Calculated properties

At the r2SCAN level, I trapped at a vacancy of Rh in RhSi (Pnma) (I next to 5 Rh and 5 Si, one Si atom moved from its own site to a site of Rh) shows a lowest of the three local vibrational mode energies of I (host atoms fixed) of 19 meV, an energy quantum of the second-highest of the three localised iodine vibrations with the host held fixed of 21 meV and an energy of the highest of the three local vibrational modes of I in a frozen host lattice of 23 meV.
At the r2SCAN level, I at an interstitial site (Iᵢ) in trinickel aluminide (Pm-3m) (another low site, I takes a site of Al and pushes that atom out, I next to 12 Ni, one Al atom moved from its own site to a site of Ni, host Ni displaced off the lattice sites, 0.04 Å from the nearest ideal Al site) (remark: run without spin, though r2SCAN would give the crystal moments) shows a lowest of the three local vibrational mode energies of I (host atoms fixed) of 16 meV, an energy quantum of the second-highest of the three localised iodine vibrations with the host held fixed of 17 meV and an energy of the highest of the three local vibrational modes of I in a frozen host lattice of 20 meV.